Computed values

GGA-PBEsol run on η2-AlCu [C2/m], In substituting for Al (next to 5 Al and 6 Cu), 1 in 15 finished: DOS within ~0.4 eV of EF = 0.199 states/eV per atom
PET-OMat-S (machine-learned potential) run on ordered Mg0.25Zn0.75O [#215] finished: bulk modulus K = 124 GPa
r²SCAN run on W2Ta [#164], (10-10)-oriented surface, t_film = 11.8 Å finished: DOS within ~0.2 eV of EF = 0.641 states/eV per atom
MACE-MPA-0 (machine-learned potential) run on HfZrCN [#160], (11-20)-oriented surface, t_film = 4.9 Å finished: surface energy σ = 3.00 J m⁻²
HSE06@PBE run on orthorhombic ZnCl2, (010)-oriented surface, t_film = 15.6 Å finished: computed smallest valence-to-conduction band gap at the same k-point = 5.107 eV
PBE+U run on NaCrS2 [#166], sulfur-site chlorine (ClS), 1-in-14 doping, with -3% equibiaxial strain parallel to (0001) finished: net spin magnetic moment per cell = 22 μ_B, largest on-site spin moment = 3.384 μ_B
GGA-PBEsol run on InScO3 [#12], (100)-oriented surface, t_film = 17.2 Å finished: ionization potential = 6.20 eV
r2SCAN+rVV10 run on Zr3MoC4 [#12], (010)-oriented surface, t_film = 8.1 Å finished: DOS within ~0.2 eV of EF = 0.312 states/eV per atom
HSEsol run on 1T-SnSe2 [P-3m1], sheet, 4 layers finished: electron affinity = 5.25 eV; vs experiment: SnSe2 (P-3m1): electron affinity 5.18 eV (n-type)
HSE06@PBE run on LaYNb2O8 [#5], neutral niobium interstitial (Nb_i), simulation box of 24 atoms finished: computed largest spacing between adjacent energy levels near the Fermi level = 3.281 eV, computed E_LUMO − E_HOMO = 1.093 eV, net spin magnetic moment per cell = 1 μ_B, largest on-site spin moment = 0.324 μ_B
r²SCAN run on orthorhombic PtSi [Pnma], Al substituting for Si, 25% Al finished: lattice parameter along the a axis = 5.569 Å, lattice parameter b = 3.612 Å, lattice parameter c = 6.025 Å, mean dopant-site bond length (CN = 8) = 2.625 Å, relative change in volume per atom = 0.353 %
GGA-PBE run on Sc2BiAlO6 [#148] finished: density = 5.531 g/cm^3, avg. NN distance rNN = 2.024 Å, lattice parameter along the a axis = 5.589 Å, lattice parameter c = 14.05 Å, average nearest-neighbor distance around Sc (CN = 6) = 2.161 Å